First-principles data

At the PBEsol ΔSCF on r2SCAN+rVV10 geometries level, a Cl atom (bonded to Mo) of intact adsorbed MoO2Cl2 on bare monoclinic HfO2(001) (coverage 0.95 per nm²) (remark: its lab check passed, but had no case like this; the surface is metastable, as it has a lower form; partly dissociated, with a bond stretched by over 18%; at best metastable, as a reacted form is lower; a bond of the surface opens) shows a Cl 2p3/2 BE (vs. E_vac of the adsorbate-free surface, one-point calibration to experiment) of 203.92 eV. According to r2SCAN on r2SCAN+rVV10 geometries, the reaction La-O + NH3 → La-NH2 + H-O of one molecule with one La-O bond in LaAlO₃ (amorphous) (one La–O bond (2.79 Å, chosen for a low saddle-point energy), La under attack 6-fold coordinated by O, leaving O 4-fold by La at 87°, 127° and 130° to the bond) (remark: not checked against measurements; a learned potential made the glass; other bonds change too; the search is unsure in glasses with a metal) has an energy of the pre-reaction complex relative to the gas-phase molecule and the bare glass of -0.61 eV. At the PBEsol on rescaled r2SCAN geometries level, an additional N atom in a-Ta₄N₅ (in one cell, at the highest saddle of the easiest endless path, with nearby atoms N 1.47, Ta 2.04, Ta 2.20, Ta 2.32, Ta 2.49 Å away, without zero-point energy) (remark: not checked against measurements; exchange with the host's own atoms wasn't searched, and may be easier; for H in metallic glasses such barriers are mostly above the measured ones; a learned potential made the glass) shows a permeation activation energy E_P per atom with respect to N₂ gas of 1.89 eV and a diffusion activation energy E_D of 3.64 eV. At the DD-PBE0 on HSE06 geometries level, an Al atom occupying an In lattice site (Al_In) in cubic In₂O₃ (charge +1, spin 1/2, on the In site with 6 O at a mean 2.19 Å, about C2 symmetry, nucleus: In with 6 O at 2.12 to 2.34 Å, 2.34 Å from the atom with the most spin, mean of 2 alike) shows a ¹¹⁵In nuclear quadrupole coupling constant of 217 MHz and a Voronoi spin population of the atom of -0.004 electrons. At the scalar-relativistic ωB97M-V level, an isolated pair of neutral Cs and Lu atoms (lowest electronic state found, head-on collision, by centre-of-mass energy) (remark: not checked against measurements) shows a distance of closest approach at 1 eV of 2.634 Å, a distance of closest approach at 3 eV of 2.325 Å, a distance of closest approach at 10 eV of 1.964 Å, a distance of closest approach at 30 eV of 1.629 Å, a distance of closest approach at 100 eV of 1.286 Å and a distance of closest approach at 300 eV of 1.003 Å. According to PBEsol on HSE06 geometries, a C–Pt defect pair (Cᵢ–Pt_Si) in c-Si (charge +1, spin 1/2, about Cs symmetry, nucleus: Si with 4 Si at 2.32 to 2.36 Å, 3.29 Å from the atom with the most spin, mean of 2 alike) (remark: the isotropic part lacks core polarization) has a ²⁹Si isotropic hf coupling (A_xx + A_yy + A_zz)/3 of -44.4 MHz and an A_dip(²⁹Si) (A∥ = A_iso + 2A_dip) of -5.42 MHz. At the harmonic transition-state theory on optB88-vdW//rev-vdW-DF2 level, the reaction Al(CH3CH(CH2)CH3)2(CH3CH(CH3)O)* → Al(CH3CH(CH2)CH3)(CH3CH(CH3)O)* + CH3CH(CH2)CH3* on Al-terminated γ-TiAl(110) (remark: the same calculation in rev-vdW-DF2 missed its lab check on barriers) shows a log₁₀ of the forward rate constant k_f (s⁻¹) at 200 °C of 11.7, a log₁₀ of the forward rate constant k_f (s⁻¹) at 300 °C of 11.9, a log₁₀ of the forward rate constant k_f (s⁻¹) at 400 °C of 12.0, a log10 of the site-normalized backward rate constant in s⁻¹ at unit coverages, 300 °C of 9.6 and a log10 of the probability of reaction per surface impingement from the gas at 300 °C of 0.0. At the optB88-vdW//rev-vdW-DF2 level, AlH3(N(CH3)3) adsorbed on Al-terminated θ-CuAl2(001) (remark: the same calculation in rev-vdW-DF2 missed its lab check on binding energies) shows a Gibbs free energy change on adsorption (harmonic) at 200 °C and 10 Pa of -0.35 eV, a Gibbs free energy change on adsorption (harmonic) at 300 °C and 10 Pa of -0.08 eV and a Gibbs free energy change on adsorption (harmonic) at 400 °C and 10 Pa of 0.20 eV. At the ωB97M-V//ωB97X-D3(BJ) level, the gas-phase dissociation Hf(NH2)(NMe2)3⁻ → Hf(NMe2)3⁻ + NH2 (remark: not checked against measurements; the ion is at best metastable) shows a D(0 K) of 3.80 eV. At the r2SCAN+rVV10 level, rearranged NH₂/NH-terminated amorphous Si₃N₄ after adsorption of 0.9 HCl/nm² (1.16 nm² surface cell) (remark: a rebuilt layer, which a real surface needn't reach; one patch of a glass that a learned potential made) shows a mean Bader charge before modification of surface Si bonded to 1 Cl of the added atoms of 3.21 e, a mean net atomic charge (Bader) after modification, surface Si with 1 added Cl neighbors of 3.17 e, an initial mean bond distance to back-bonded N neighbors, intact bonds, for surface Si that takes up 1 added Cl of 1.709 Å and an average length of the unbroken Si–N back bonds after surface modification, for surface Si atoms with 1 added Cl attached of 1.716 Å. According to r2SCAN + harmonic transition-state theory, oxygen vacancy near the a-Al₂O₃/a-InGaZn₄O₇ interface (0.2 Å into the amorphous InGaZn4O7 from interface 2, total charge +1, reaction: H in the O vacancy → the vacancy + H on a nearby anion) (remark: one path at one site in one model; may include a change elsewhere in the stack; only H's modes are counted; no tunnelling; not checked against measurements) has a forward H/D kinetic isotope effect at 125 °C of 1.8 and a forward H/D kinetic isotope effect at 400 °C of 1.6. At the B3LYP-D4/C-PCM level, the first intermediate in the aqueous cleavage of the Si-N bond of Si(NH2)3-NH2 (a cluster model of silicon nitride) by HF with HCl (3 further explicit waters, etchant at 1 mol/L, its parts already together, associative path; at this point: adduct) shows an internuclear distance of the scissile Si–N bond to the leaving group of 1.731 Å, a length of the new Si-F bond of 1.654 Å and an entering group–reaction centre–leaving group bond angle of 113 deg. According to r2SCAN ΔSCF, a metal with a share of the trapped electrons at an O vacancy (charge 0) in amorphous oxide of In and Zn in the atomic ratio 1:1 (remark: not checked against measurements; a learned potential made the glass; some sites may ionize in a larger cell; some sites aren't minima in HSE06; some sites include a lasting rearrangement of the glass) has an In 3d ⟨ΔE_b⟩ over 15 In sites (zero at the mean In binding energy of the film without defects) of -0.15 eV, a ΔE_B(In 3d) relative to the In average in the defect-free film (minimum of 15 In sites) of -0.63 eV, an In 3d chemical shift with respect to the average In 3d binding energy in the defect-free film, highest of 15 sites where that atom is indium of 0.20 eV, a site-to-site variation (1σ) in the In 3d core-level shift across the 15 sites where the atom in question is In of 0.20 eV, an average In 3d chemical shift for indium bonded to 3 O (5 sites, relative to the mean indium binding energy in the defect-free film) of -0.12 eV and an average In 3d chemical shift for indium bonded to 4 O (6 sites, relative to the mean indium binding energy in the defect-free film) of -0.16 eV. At the r2SCAN+rVV10//rev-vdW-DF2 level, the reaction MoO2(C2H4)Cl* → MoO2Cl* + C2H4* on Mo(110) (remark: this method puts whole depositions too far uphill) shows a ΔE_r (each adsorbed species calculated separately) of -0.22 eV. At the r2SCAN level, an O atom (bonded to 1 In and 2 Ga; 2.82 Å from the defect) at interstitial H (charge -1; as H on metal; nearest metals In at 1.9 Å, In at 1.9 Å, Ga at 2.7 Å, Ga at 2.8 Å and Ga at 3.3 Å) in amorphous oxide of In and Ga in the atomic ratio 1:2 (remark: such values missed their lab check; a learned potential made the glass; usually not the lowest form at this charge) shows a ¹⁷O NMR quadrupolar coupling parameter C_Q of 5.65 MHz and an asymmetry parameter η of the electric field gradient tensor of 0.22. At the HSE06 level, a vacancy–N defect pair (v_Zn–N_O) in GaInO₄Zn (P2/m) (Ga and Zn ordered in rows, charge -2, spin 1/2, on the O site with 2 Ga and 2 Zn at a mean 2.03 Å, about Cs symmetry, nucleus: O with 2 Ga at 1.81 to 1.97 Å and 1 Zn at 1.91 Å, 2.84 Å from the atom with the most spin, mean of 2 alike) shows a ¹⁷O principal hyperfine coupling constant (smallest in magnitude) of -6.45 MHz, a principal component of A(¹⁷O) with the second-largest magnitude of -6.65 MHz, an oxygen-17 hyperfine interaction tensor eigenvalue farthest from zero of -16.9 MHz and a core-polarisation term of the isotropic ¹⁷O HFCC of 2.43 MHz. At the HSE06 on r2SCAN+rVV10 geometries level, wurtzite ZnO alloyed with Be at 4.17% of the cation sites (0 GPa, one Zn₄₆Be₂O₄₈ quasirandom supercell, lowest of the unconstrained ferroelectric switching paths found, 48 formula units) (remark: not checked against measurements) shows a ferroelectric switching energy barrier of 49.7 meV per formula unit. At the HSE06-D3(BJ)//r2SCAN+rVV10 level, the reaction [C2H3O2]* + Ru(acac)2(CO)2 → [C2H3O2]Ru(acac)2(CO)* + CO (Ru(acac)2(CO)2 = bis(acetylacetonato)dicarbonylruthenium) at a full inhibitor layer of acetic acid (bound by AcOH + OH* → C2H3O2* + H2O; 3.4 per nm²) on amorphous SiO2 with 4.1 OH per nm² (1.45 nm² cell) (remark: not checked against measurements; one patch of a glass that a learned potential made; the slab has a lower form) shows an E(adsorbed products) − E(separated reactants) of 0.33 eV. According to ωB97M-V//ωB97X-D3(BJ), the gas-phase bond fission of AlClI yielding AlI + Cl (remark: not checked against measurements) has a bond dissociation energy at 0 K of 2.94 eV. According to r2SCAN, random bcc W₀.₅Ta₀.₅ at a shear displacement of b/2 on the (110) plane (b = 1/2[11̄1]) (segregation not included) (remark: rough) has a dilatation normal to the fault of 0.19 Å. At the HSE06 level, an As atom occupying an O lattice site (As_O) in wurtzite BeO (remark: the host's gap may be too narrow; not checked against measurements) shows a charge-state transition level (0/-1) referenced to the VBM of 4.63 eV and a charge-state transition level (0/-1) under the CBM of 4.93 eV. According to PBEsol, the Al adatom on Al-terminated I4/mmm Al4Ca(101) (ideal cut, lowest-energy termination) (remark: not checked against measurements; this ideal face wouldn't be stable in equilibrium) has an effective energy of formation at 300 °C with respect to the bulk stoichiometric crystal of -0.28 eV. According to harmonic transition-state theory on r2SCAN+rVV10//rev-vdW-DF2, CCH₂CH₂CCCH₂CHC* dissociation to CCH₂CH₂CCCHCHC* + H* at the (0001) surface of ruthenium (remark: the same calculation in rev-vdW-DF2 missed its lab check on barriers) has a log₁₀ of the forward rate constant k_f (s⁻¹) at 200 °C of 7.8, a log₁₀ of the forward rate constant k_f (s⁻¹) at 300 °C of 8.8, a log₁₀ of the forward rate constant k_f (s⁻¹) at 400 °C of 9.5 and a log10 of the site-normalized backward rate constant in s⁻¹ at unit coverages, 300 °C of 5.5. At the r2SCAN+rVV10 on rescaled r2SCAN geometries level, B bound to the Rh vacancy in AlRh (Pm3̄m) (B adjacent to 8 Al and 6 Rh, including the cost of creating the vacancy, B₂H₆ as B source with H₂ as by-product, elemental reservoir for the removed Rh) (remark: not checked against measurements) shows a solution energy without ZPE correction of 4.60 eV and an energy of solution corrected for zero-point vibrations using r2SCAN frequencies of 4.20 eV. According to RPBE//rev-vdW-DF2, the reaction H₂O* + F* → HF* + OH* on Si-terminated tetragonal WSi₂(112) (remark: not checked against measurements) has a ΔE_r (each adsorbed species calculated separately) of 0.49 eV. At the r2SCAN ΔSCF on r2SCAN+rVV10 geometries level, a surface Zr atom (bonded to 6 O, and to N of the adsorbate; 1.5 Å below the adsorbate-free surface's top heavy atom; one of 2 alike) beside the adsorbed product of the step O-H* + Zr(NMe2)4 → O-Zr(NMe2)3* + HNMe2 on OH-terminated m-ZrO₂(1̄11) (4.5 bridging OH nm⁻²) (0.75 nm⁻² coverage) (remark: its lab check passed, but had no case like this; the product may have lower forms; less sure for a transition metal in a compound) shows a Zr 3d5/2 binding energy shift relative to the substrate peak of -0.09 eV, a Zr 3d5/2 initial-state shift vs. the substrate line of -0.07 eV and a final-state contribution to the Zr 3d5/2 core-level shift relative to the substrate peak of -0.02 eV. At the HSE06 at r2SCAN's lattice level, a H–C defect pair (Hᵢ–C_O) in corundum (Al₂O₃) (charge -1, C1 symmetry, local vibrational mode: the 3rd highest of 4, an asymmetric Al-C-Al stretch) (remark: its lab check passed, but had no case like this) shows a harmonic vibrational wavenumber of 1025 cm-1. According to PBEsol, polar orthorhombic ZrO₂ containing Ce on 6.25% of the cation sites in a planar arrangement, adjacent cation planes normal to the b axis being filled in turn (Zr₃₀Ce₂O₆₄ cell at zero stress, most favorable ferroelectric switching path found without constraints in 32 formula units) (remark: not checked against measurements; its saddle is one of uniform reversal) has a ferroelectric switching energy barrier of 29.5 meV per formula unit. At the DD-RSH-CAM level, the H interstitial (Hᵢ) in zincblende GaP shows a nearest-neighbour H–P distance, charge state +1 of 1.42 Å and a nearest-neighbour H–Ga distance, charge state -1 of 1.75 Å. According to r2SCAN+rVV10, a single GeSe sheet adopting the SnS crystal structure (ε_xx = ε_yy = +2%, geometry optimized from a polar structure) (remark: not checked against measurements) has an armchair component of the 2D stress (tension taken as positive) of 0.67 N/m and an in-plane 2D stress along zigzag (negative if compressive) of 1.23 N/m. At the r2SCAN ΔSCF on HSE06 geometries level, an N atom (bonded to 1 H at 1.02 Å, 1 Al at 1.92 Å and 2 Ga at 1.94 to 1.97 Å; 3.5 Å from the defect's centre; 0.8 Å into the Al0.25Ga0.75N from the interface at the N face (000-1) of Al0.25Ga0.75N) at an N vacancy (charge +3; 2.3 Å into the amorphous Si3N4 from the interface at the N face (000-1) of Al0.25Ga0.75N) in a stack of Si₃N₄ on polar Al₀.₂₅Ga₀.₇₅N surfaces (remark: atoms' shifts narrowly missed their lab check; one small model of the interface; includes a wider rearrangement of the stack) shows a change in the same atom's N 1s binding energy on introducing the defect of 0.76 eV. At the ωB97M-V//ωB97X-D3(BJ) level, dissociative attachment of a free electron to an isolated CoS molecule producing Co and S⁻ (remark: not checked against measurements) shows a thermochemical threshold E_th(0 K) of 1.51 eV.